polar orthorhombic Hf0.5Zr0.5O2 (space group Pca2₁), (001) film, -3% biaxial strain, Hf16Zr16O64 SQS cell, homogeneous polarization switching with polar and spacer layers interchanged by r2SCAN+rVV10 -> transition-state volume per cation 32.16 Å3, theoretical band gap (at the transition state) 4.8 eV
Mg-doped wurtzite Al0.75Sc0.25N with 12.5% cation substitution and compensating N vacancies on 4.17% of N sites, cell and ions relaxed to zero stress, single Al30Sc12Mg6N46 SQS cell by r2SCAN+rVV10 -> crystal volume per cation-sublattice site 23.16 Å3, lattice parameter ratio c/a 1.528, mean dimensionless internal parameter, u 0.4046
polar orthorhombic (Pca21) ZrO2 with Y on 12.5% of the cation sites and F on 6.25% of the anion sites, stress-free, one quasi-random Zr28Y4O60F4 cell, uniform polarization reversal with oxygen crossing the cation planes, through Pbcm by r2SCAN+rVV10 -> transition-state volume per cation 33.95 Å3, theoretical band gap (at the transition state) 4.4 eV
polar o-HfO2 co-doped with cation-site Gd (3.12%) and anion-site F (1.56%), zero stress, single Hf31GdO63F SQS, lowest-energy unconstrained switching path found, 32 f.u. reversed by r2SCAN+rVV10 (remark: 4f levels left out) -> transition-state volume per cation 33.12 Å3, theoretical band gap (at the transition state) 5.0 eV
Pca2₁ HfO2 with 3.12% Mg on cation sites, compensated by vacancies on 1.56% of O sites, zero stress, single Hf31MgO63 SQS, lowest-energy unconstrained switching path found, 32 f.u. reversed by r2SCAN+rVV10 -> transition-state volume per cation 32.85 Å3, theoretical band gap (at the transition state) 4.3 eV
cerium-doped ZrO2 in the polar Pca2_1 phase, Ce on 3.12% of cation sites, stress-free cell, one SQS of composition Zr31CeO64, uniform +P to -P reversal, polar ↔ spacer layers by r2SCAN+rVV10 -> transition-state volume per cation 34.20 Å3, theoretical band gap (at the transition state) 2.6 eV
tetragonal (P42/nmc) ZrO2 with Sc on 6.25% of the cation sites and V on 6.25% of the cation sites, stress-free, one quasi-random Zr28Sc2V2O64 cell by r2SCAN+rVV10 -> crystal volume per cation-sublattice site 33.55 Å3
antipolar orthorhombic ZrO2 (Pbca) with 12.5 cat.% Y, 6.25 cat.% Ce and charge-compensating oxygen vacancies (3.12% of O sites), cell and ions relaxed to zero stress, single Zr26Y4Ce2O62 SQS cell by r2SCAN+rVV10 (remark: the antipolar phase is strongly distorted) -> crystal volume per cation-sublattice site 34.75 Å3
wurtzite-structure AlN containing 16.7 at.% magnesium and 8.33 at.% tantalum relative to total cations, (0001) film, biaxial strain ε = +1%, one Al36Mg8Ta4N48 quasirandom cell, lowest-lying unconstrained +P to −P path found, 48 f.u. by r2SCAN+rVV10 -> transition-state volume per cation 22.45 Å3, c/a ratio at the saddle point 1.565, theoretical band gap (at the transition state) 2.3 eV
wurtzite GaN with a Sc cation site fraction of 25% and every dopant column along c fully occupied, variable-cell relaxation to zero stress, Ga36Sc12N48 supercell by r2SCAN+rVV10 -> crystal volume per cation-sublattice site 24.00 Å3, lattice parameter ratio c/a 1.589, mean dimensionless internal parameter, u 0.3835
antipolar orthorhombic (Pbca) Hf0.5Zr0.5O2 with Y on 6.25% of the cation sites, Ga on 6.25% of the cation sites and compensating vacancies on 3.12% of the O sites, stress-free, one quasi-random Hf14Zr14Y2Ga2O62 cell by r2SCAN+rVV10 -> crystal volume per cation-sublattice site 33.49 Å3
polar orthorhombic (Pca21) HfO2 with Y on 6.25% of the cation sites, Sc on 6.25% of the cation sites and compensating vacancies on 3.12% of the O sites, stress-free, one quasi-random Hf28Y2Sc2O62 cell, lowest unconstrained path found for polarization reversal in 32 formula units by r2SCAN+rVV10 -> transition-state volume per cation 33.21 Å3, theoretical band gap (at the transition state) 4.6 eV
Ce-substituted Pbca Hf0.25Zr0.75O2 (antipolar orthorhombic), Ce/(all cations) = 6.25%, cell and ions relaxed to zero stress, single Zr23Hf7Ce2O64 SQS cell by r2SCAN+rVV10 -> crystal volume per cation-sublattice site 33.94 Å3
cation-codoped polar orthorhombic HfO2 containing In (3.12% of cation sites) and Ta (3.12% of cation sites), 0 GPa, one Hf30InTaO64 quasirandom supercell, spatially uniform +P to −P switching, cross-plane oxygen motion through Pbcm by r2SCAN+rVV10 -> transition-state volume per cation 32.29 Å3, theoretical band gap (at the transition state) 4.4 eV
wurtzite GaN, stress-free, lowest unconstrained path found for polarization reversal in 48 formula units by r2SCAN+rVV10 -> transition-state volume per cation 23.18 Å3, c/a ratio at the saddle point 1.643, theoretical band gap (at the transition state) 2.2 eV
P21/c HfO2 with 12.5% of the cations replaced by Gd, charge-balanced by O vacancies at 3.12% site concentration, lattice-matched to the polar phase's (001) plane under +2% biaxial strain, own minimum-energy orientation, cation disorder from a single Hf28Gd4O62 SQS by r2SCAN+rVV10 -> crystal volume per cation-sublattice site 35.26 Å3, mean in-plane stress (tensile positive) 0.2 GPa
wurtzite-structure AlN containing 25 at.% magnesium and 8.33 at.% tungsten relative to total cations, cell and ions relaxed to zero stress, single Al32Mg12W4N48 SQS cell by r2SCAN+rVV10 -> crystal volume per cation-sublattice site 22.42 Å3, lattice parameter ratio c/a 1.572, mean dimensionless internal parameter, u 0.3849
Y-doped antipolar orthorhombic Pbca ZrO2 with 6.25% Y on the cation sites and 1.56% charge-compensating O vacancies on the O sites, lattice-matched to the polar phase's (111) plane under 0% biaxial strain, own minimum-energy orientation, cation disorder from a single Zr30Y2O63 SQS by r2SCAN+rVV10 -> crystal volume per cation-sublattice site 34.07 Å3, mean in-plane stress (tensile positive) 0.5 GPa
P42/nmc tetragonal ZrO2 containing 12.5% titanium on the metal sites, cell and ions relaxed to zero stress, single Zr28Ti4O64 SQS cell by r2SCAN+rVV10 -> crystal volume per cation-sublattice site 33.48 Å3
silicon-doped ZrO2 in the polar Pca2_1 phase, Si on 6.25% of cation sites, (111) film, biaxial strain ε = -2%, one quasi-random cation arrangement in a Zr30Si2O64 cell by r2SCAN+rVV10 (remark: the polar phase is strongly distorted) -> crystal volume per cation-sublattice site 33.22 Å3, mean polar off-site displacement of the anion sublattice from fluorite 0.209 Å, mean in-plane stress (tensile positive) -7.1 GPa
layered hexagonal (held flat) AlN with B on 16.7% of the cation sites, clamped to the wurtzite phase's (0001) plane at 0% biaxial strain, one quasi-random Al40B8N48 cell by r2SCAN+rVV10 -> crystal volume per cation-sublattice site 18.89 Å3, lattice parameter ratio c/a 1.587, mean in-plane stress (tensile positive) -16.1 GPa
wurtzite AlN with 4.17% B on the cation sublattice, uniform switching path through layered-hexagonal, (0001) film, ε_biax = +1%, one quasirandom Al46B2N48 cell by r2SCAN+rVV10 -> transition-state volume per cation 18.55 Å3, c/a ratio at the saddle point 1.420, theoretical band gap (at the transition state) 4.0 eV
silicon-doped HfO2 in the polar Pca2_1 phase, Si on 6.25% of cation sites, (111) film, biaxial strain ε = +1%, one quasi-random cation arrangement in a Hf30Si2O64 cell by r2SCAN+rVV10 -> crystal volume per cation-sublattice site 33.29 Å3, mean polar off-site displacement of the anion sublattice from fluorite 0.205 Å, mean in-plane stress (tensile positive) 2.4 GPa
zinc blende Al0.75Sc0.25N with Zn on 8.33% of the cation sites and Si on 8.33% of the cation sites, stress-free, one quasi-random Al28Sc12Si4Zn4N48 cell by r2SCAN+rVV10 -> crystal volume per cation-sublattice site 22.61 Å3
polar orthorhombic (Pca21) HfO2 with Ca on 3.12% of the cation sites and compensating vacancies on 1.56% of the O sites, clamped to the polar phase's (111) plane at 0% biaxial strain, in its own lowest orientation, one quasi-random Hf31CaO63 cell by r2SCAN+rVV10 -> crystal volume per cation-sublattice site 33.29 Å3, mean in-plane stress (tensile positive) 0.2 GPa
Yb-doped antipolar orthorhombic Pbca HfO2 with 6.25% Yb on the cation sites and 1.56% charge-compensating O vacancies on the O sites, cell and ions relaxed to zero stress, single Hf30Yb2O63 SQS cell by r2SCAN+rVV10 -> crystal volume per cation-sublattice site 33.19 Å3
cerium-doped ZrO2 in the polar Pca2_1 phase, Ce on 6.25% of cation sites, (111) film, biaxial strain ε = +2%, one Zr30Ce2O64 quasirandom cell, lowest-lying unconstrained +P to −P path found, 32 f.u. by r2SCAN+rVV10 -> transition-state volume per cation 34.92 Å3, theoretical band gap (at the transition state) 2.5 eV
wurtzite GaN with 33.3% Y on the cation sublattice, (0001) film, biaxial strain ε = -3%, one Ga32Y16N48 quasirandom cell, lowest-lying unconstrained +P to −P path found, 48 f.u. by r2SCAN+rVV10 -> transition-state volume per cation 26.64 Å3, c/a ratio at the saddle point 1.719, theoretical band gap (at the transition state) 2.2 eV
germanium-doped Hf0.5Zr0.5O2 in the polar Pca2_1 phase, Ge on 3.12% of cation sites, cell and ions relaxed to zero stress, single Zr16Hf15GeO64 SQS cell by r2SCAN+rVV10 -> crystal volume per cation-sublattice site 33.46 Å3, mean polar off-site displacement of the anion sublattice from fluorite 0.268 Å
Pca2₁ HfO2 with 6.25% Y on cation sites, compensated by vacancies on 1.56% of O sites, (111) film, biaxial strain ε = +3%, one quasi-random cation arrangement in a Hf30Y2O63 cell by r2SCAN+rVV10 -> crystal volume per cation-sublattice site 34.61 Å3, mean polar off-site displacement of the anion sublattice from fluorite 0.223 Å, mean in-plane stress (tensile positive) 8.5 GPa
Sc-doped tetragonal (P42/nmc) HfO2 with Sc on 12.5% of cation sites and compensating vacancies on 3.12% of O sites, lattice-matched to the polar phase's (111) plane under +2% biaxial strain, own minimum-energy orientation, cation disorder from a single Hf28Sc4O62 SQS by r2SCAN+rVV10 (remark: the tetragonal cell is distorted, and is tetragonal only on average) -> crystal volume per cation-sublattice site 33.29 Å3, mean in-plane stress (tensile positive) 2.6 GPa
polar orthorhombic (Pca21) HfO2 with Si on 6.25% of the cation sites and uncompensated vacancies on 1.56% of the O sites, stress-free, one quasi-random Hf30Si2O63 cell, uniform polarization reversal through the tetragonal structure by r2SCAN+rVV10 (remark: the tetragonal structure is distorted) -> transition-state volume per cation 33.10 Å3, theoretical band gap (at the transition state) 1.9 eV